scalar-relativistic CCSD(T) gives the Ti + Ir system (two neutral atoms in free space) (ΔE = E_pair − ΣE_atom, lowest electronic state identified) (remark: not checked against measurements; lacks spin-orbit coupling, which matters here) an interaction energy at a separation of 1.6 Å of -0.722 eV and an interaction energy at a separation of 1.8 Å of -4.238 eV.